{"compound": "monoclinic Cd1 Mg1 S3 Se1 Zn2", "space_group": "#8", "method": "PET-OMAD-S (machine-learned potential)", "transverse wave speed cT in a polycrystalline solid [km s⁻¹]": 2.335, "Debye temperature from elastic wave velocities [K]": 278.3}